DFT results

Formula  Space group  Case  Functional  Antisite fraction at 1000 K from an MLIP-based cluster expansion [%]  E_ord (MLIP-CE) [meV per atom]
BaMg2Au2  No. 139  pair: Au Mg  PET-MAD, in a cluster expansion on structures that the potential relaxed and DFT didn't  0.0  203